Computed values

La₂Au₄Ga₃Al (space group P4̄m2)
functional: r2SCAN meta-GGA
average volume of lanthanum atoms by Bader partitioning: 22.4 Å^3
average volume of gold atoms by Bader partitioning: 26.7 Å^3
average volume of gallium atoms by Bader partitioning: 15.7 Å^3
average volume of aluminum atoms by Bader partitioning: 9.3 Å^3